NiGa15Si16O48 (space group P31m) was studied in r2SCAN, where its formation energy per atom equals -2.42 eV/atom. Within r2SCAN+rVV10, a neutral tellurium vacancy defect in tetragonal CdBe4Te5 (space group I-4m2) (Te-rich) is found to have a formation energy of 2.40 eV. The (061) surface of NaTlBi4 (space group Cmcm) was studied in r2SCAN+rVV10, where its surface energy per unit area equals 0.33 J m-2. tetragonal AcMgTe (space group I4/mmm) was studied in r2SCAN+rVV10, where its formation energy per atom equals -0.93 eV/atom. hexagonal Ca5Al5Sn (space group P-6m2) was studied in r2SCAN, where its bulk modulus B equals 46 GPa. cubic Ta3SiN4 (space group Pm-3m) was studied in r2SCAN, where its bulk modulus B equals 295 GPa. the (1 0 0) skutterudite NiSb3 surface was studied in r2SCAN, where its r2SCAN molecular adsorption energy of H2O equals -0.32 eV. the (1 1 0) orthorhombic GdCu3Al2 surface (space group Cmmm) (slab: large) was studied in learned potential, on a structure that it relaxed and DFT didn't, where its OH adsorption energy from a machine learning potential (structure relaxed with that potential, not DFT) equals -1.99 eV. Within r2SCAN, the (3 1 -3) η2-CuAl surface (space group C2/m) (remark: on (31−3), N next to Al, H to Cu) is found to have a r2SCAN NH3* dissociation barrier of 0.95 eV and an ETS for NH3 dissociation in r2SCAN of -0.13 eV. Within DD-RSH-CAM with spin-orbit coupling, triclinic Ga2AlAsTe3 (space group P1) is found to have a theoretical bandgap difference (lowest direct − fundamental, DD-RSH-CAM) of 0.14 eV. Within r2SCAN, the (1 0 0) orthorhombic CdZn4TeSe4 surface (space group Imm2) is found to have a surface energy per unit area of 0.34 J m-2. the (11-20) rhombohedral MgZnTeSe surface (space group R3m) was studied in r2SCAN (remark: on (11−20), next to Te and Zn), where its r2SCAN H2* dissociation barrier equals 1.39 eV, its H2 dissociation barrier starting from the gas-phase molecule at the r2SCAN level equals 1.277 eV, its r2SCAN dissociative adsorption energy of H2 (adjacent fragments) equals 1.17 eV and its ETS for H2 dissociation in r2SCAN equals 1.28 eV. The (001) surface of ThTi2O6 (space group C2/m) was studied in r2SCAN, where its r2SCAN molecular adsorption energy of H2 equals -0.14 eV. CdRh2O4 (space group Fd-3m) was studied in r2SCAN, with the LDA for the positron, where its bulk positron lifetime equals 147.1 ps. Within r2SCAN, the (1 1 1) orthorhombic TcFe8 surface (space group Fmmm) is found to have a surface energy per unit area of 2.58 J m-2. triclinic PtTe2Cl6 (space group P-1) was studied in HSE06 with spin-orbit coupling, where its theoretical band-gap energy equals 2.40 eV.